Calculated properties

BiFeO3 (space group Cc) | r²SCAN | D_calc: 7.09 g/cm3 | cohesive energy of the solid: 4.48 eV/atom [observed: BiFeO3 (perovskite, R3c): density = 8.331 g/cm³ (from unit-cell volume)]